| Compound | Symmetry | Functional | Result |
|---|---|---|---|
| cubic NiCdBi | #216 | DFT-r2SCAN | computed band gap 0.0 eV |
| tetragonal MgMnGe | #129 | DFT-r2SCAN | energy of the cheapest swap of two unlike atoms 0.91 eV |